Sn4In4Cd (Cm, #8) by DFT (r2SCAN) (remark: doubtful: the cell and its end members may not have kept one structure) -> energy relative to the composition-weighted average of CdIn8 and CdSn8 in their I4/mmm forms -2.450 meV per atom